Calculated properties

1. β-Si3N4(0001) with 6.0 F and 6.0 NH per nm², etch step (*N)2SiF2 + Cl(g) → (*N)SiClF2 + *N• (Cl• breaking the Si-N back bond, from the Si side; once the site has reacted with 1 HF; the site also has a dative bond to *NH2), 1.50 nm² cell: HSE06-D3(BJ)//r2SCAN+rVV10 with a ωB97M-V cluster correction (remark: r2SCAN+rVV10 missed its lab check on barriers; any barrier to the etchant's arrival is left out; semilocal DFT tends to lower or remove radicals' barriers; the gas has taken charge in one state, which semilocal DFT tends to put too low; the saddle covers only a later part of the step; the saddle may be that of another motion) activation energy from the adsorbed state 0.08 eV, overall activation barrier (maximum energy increase from any state to a subsequent one) 0.12 eV
2. adsorbate-free Ge(100) reconstructed p(2×2) with buckled dimers, reaction AlMe2* → AlMe* + Me* (further dissociation; following AlMe3 → AlMe2* + Me*; the grafted Al is bonded to two Ge of the surface), 1.28 nm² slab cell: r2SCAN+rVV10 (remark: not checked against measurements) barrier height 0.78 eV, activation energy of the reverse reaction 1.03 eV
3. hydroxylated (101) surface of α-cristobalite SiO$_2$, 4.9 OH nm⁻², all single silanols, reaction O-AlMeCl* + O3 → O-AlCl(CH2-OOOH)* (oxidant's insertion; following O-H* + AlMe2Cl → O-AlMeCl* + CH4; the grafted Al is bonded to one O and one OH of the surface), 1.63 nm² slab cell: RPBE//r2SCAN+rVV10 (remark: not checked against measurements; one determinant describes ozone poorly; the saddle may be that of another motion) activation energy from the adsorbed state 0.65 eV, E$_{TS}$ relative to separated reactants 0.69 eV, activation energy of the reverse reaction 2.07 eV, effective energy barrier (largest climb from any state to any later state on the path) 0.69 eV
4. Si(110) with one H on each top Si atom, etch step (*Si)(*SiH)2SiI + I(g) → (*SiH)2SiI2 + *Si• (I• breaking the Si-Si back bond), lateral cell area of 1.25 nm²: r2SCAN+rVV10 (remark: this method missed its lab check on barriers; semilocal DFT tends to lower or remove radicals' barriers) activation energy from the adsorbed state 0.75 eV, activation energy of the reverse reaction 0.59 eV
5. 4H-SiC(000-1):H (1 H per top C), etch step (*Si)3CH + HCl(g) → (*Si)3CCl + H2(g) (HCl replacing H), periodic slab with a lateral area of 0.98 nm²: rev-vdW-DF2//r2SCAN+rVV10 (remark: r2SCAN+rVV10 missed its lab check on barriers; on the hexagonally stacked one of this polytype's two terraces) activation energy from the adsorbed state 3.21 eV, TS energy relative to isolated reactants 3.05 eV, activation energy of the reverse reaction starting from the adsorbed products 2.55 eV, overall E$_a$ (max. rise from any state to a later one, incl. desorption) 3.21 eV
6. otherwise clean Si0.5Ge0.5(001)-2×1, strained to the lattice of Si (−2.0%), reaction AsH* → As* + H* (decomposition of an adsorbed fragment; the group's H moves to a surface Si atom that is two bonds from its site) bridging the two atoms of one dimer (Si and Si), 2.36 nm² cell: HSE06-D3(BJ)//r2SCAN+rVV10 (remark: r2SCAN+rVV10 missed its lab check on barriers; one random arrangement of the alloy) barrier height 0.76 eV, activation energy of the reverse reaction 0.74 eV